DFT results

Hg$_{5}$S$_{3}$Te$_{2}$ [I-4m2] by r2SCAN → formation energy per atom -0.2 eV per atom
LiIrAs2O6 [R3] by TM (remark: doubtful: it relaxed to a cell whose proportions differ from the given one's by over 8%) → formation energy per atom -1.2 eV per atom